Computed values

compound; space group; case; theory; remark; result
intermetallic CoAl₅; I4/mcm; neutral point defect Coᵢ, supercell of 24 atoms; DFT-PBEsol; -; density of states within about 0.4 eV of the Fermi level 0.371 states/eV per atom
FrRb2Au3Bi2; R-3m; -; DFT-HSE06; -; "calculated widest gap near the Fermi level 1.469 eV; calculated gap between filled and empty levels 1.469 eV"
RaCd2P2; P-3m1; (11-20) surface, 11.0 Å film; BEEF-vdW; -; electron affinity 3.5 eV
KNO₂(0 1 0) surface; P2₁/c; t_film = 9.5 Å; HSEsol; -; electron affinity 2.0 eV
ZrNbCN; Pmm2; Se substituting for N (next to 4 Nb and 2 Zr), 1 in 8; vdW-DF-cx; -; density of states within about 0.4 eV of the Fermi level 0.286 states/eV per atom
intermetallic RuNi₄Al₅; C2/m; -; SevenNet-l3i5 (machine-learned potential); -; volume 12 Å³/atom
intermetallic Sr₃Ca₄Zn(1 1 0) surface; P4/mmm; t_film = 13.7 Å; DFT (LDA); doubtful: it includes the strain energy of another functional's geometry; surface energy 0.7 J/m2
intermetallic Fe₂Co₃NiPd₂; P1̄; -; DFT-PBEsol; -; net magnetic moment 1.5 μB/atom
intermetallic SrCaAg₂; P4/mmm; point defect Y_Sr, 1 out of 8; DFT-HSE06; -; substitution energy 0.1 eV
vanadium manganese oxide V₃MnO₈; C2; -; DFT-PBEsol; not the ground state; "lattice constant a 8.143 Å; lattice constant b 8.143 Å; lattice constant c 8.287 Å"
Nb2Si3C5; P3m1; neutral C vacancy (site 1 of 5), 40-atom cell, from the pure elements; DFT-HSE06; doubtful: it includes the strain energy of another functional's geometry; formation energy 2.2 eV
silver gold telluride AgAuTe; C2/m; (0 0 1) surface, t_film = 22.2 Å; DFT (LDA); doubtful: it includes the strain energy of another functional's geometry; surface energy 0.6 J/m2
hafnium niobium titanium carbide Hf₂Nb₂TiC₅; R3m; neutral point defect V_Nb (site 1 of 2), 40-site supercell, all Δμ = 0 relative to the elemental phases; r2SCAN+SOC; doubtful: it includes the strain energy of another functional's geometry; formation energy 7.1 eV
Sr4Zn; Pm-3m; Al substituting for Zn, 1 in 8; optB88-vdW; -; density of states within about 0.4 eV of the Fermi level 1.260 states/eV per atom
beryllium mercury telluride BeHg₅Te₆; Cm; (0 1 0) surface, t_film = 20.2 Å; DFT-PBEsol; -; calculated band gap 0.4 eV
Sr₂TeI₂; P3̄m1; point defect Se_Te, 1 out of 7; HSE06+D3(BJ); -; "calculated widest gap near the Fermi level 3.562 eV; calculated gap between filled and empty levels 3.562 eV"
intermetallic TiBi₂(1 0 0) surface; Fddd; t_film = 5.7 Å; DFT-r2SCAN; -; surface energy 0.5 J/m2
intermetallic ScPtPdZn(1 0 0) surface; I4̄m2; t_film = 4.1 Å; PBEsol+DMFT; -; calculated band gap 0.0 eV
intermetallic RuCu; -; (112̄0)-oriented slab, thickness ≈ 8 Å, Mn substituted for the outermost Ru; DFT-r2SCAN; doubtful; net magnetic moment 0.5 μB/atom
SrCa3Pt8; Cm; La substituting for Ca (next to 1 Ca, 12 Pt and 3 Sr), 1 in 9; DFT-PBEsol; -; density of states within about 0.4 eV of the Fermi level 0.582 states/eV per atom
indium bismuth telluride InBi₂Te₄; R3̄m; -; SCAN+rVV10; -; density of states within about 0.2 eV of the Fermi level 0.474 states/eV per atom
magnesium platinum oxide MgPt₃O₈; R3̄m; 2D slab, 2-layer stack; MS0; doubtful; work function 7.5 eV
cadmium mercury selenide Cd₄HgSe₅; I4̄m2; -; DFT-HSE06; -; volume 29 Å³/atom
intermetallic FeIrGa(101̄0) surface; P6̄2m; t_film = 4.1 Å; PBEsol+SOC; -; work function 4.9 eV